{"compound": "Ge1 Hf2", "space_group": "I4/mcm, No. 140", "method": "DFT-r2SCAN", "u_rms of Hf along c at 298 K [Å]": 0.062, "u_rms of Hf perpendicular to c at 298 K [Å]": 0.059, "u_rms of Ge along c at 298 K [Å]": 0.059, "u_rms of Ge perpendicular to c at 298 K [Å]": 0.063}
{"compound": "Al2 Mg1 S6 Te1", "space_group": "C2/c, No. 15", "method": "DFT-r2SCAN", "Te rms displacement from equilibrium along a, ⟨u_a²⟩^(1/2), at 298 K [Å]": 0.104, "rms displacement u_rms of Te along [010] at T = 298 K [Å]": 0.093, "u_rms of Te along c at 298 K [Å]": 0.104, "S rms displacement from equilibrium along a, ⟨u_a²⟩^(1/2), at 298 K [Å]": 0.110, "rms displacement u_rms of S along [010] at T = 298 K [Å]": 0.108, "u_rms of S along c at 298 K [Å]": 0.102}